Task: estimate the r2SCAN result for tetragonal Mo2FeB2 (molybdenum iron boride) [P4/mbm].
Answer: density ρ 8.50 g/cm3, formation energy with respect to competing phases -32 meV per atom, E_coh 6.11 eV per atom and D(EF) 0.38 per eV per atom
In experiments on Mo2FeB2 (P4/mbm), the density is 8.441 g/cm³.

Task: estimate the HSE06 result for tetragonal silver manganese aluminum telluride (AgMn2AlTe4) [P-4m2].
Answer: calculated lowest direct bandgap 1.36 eV and calculated E_gap with SO coupling 1.17 eV

Q: What does r2SCAN give for InMo3F12 [R-3m]?
A: The formation energy per atom is -2.6 eV per atom.

Q: What does r2SCAN+rVV10 give for Ti2SiS5 [P-1]?
A: The formation energy per atom is -1.3 eV per atom.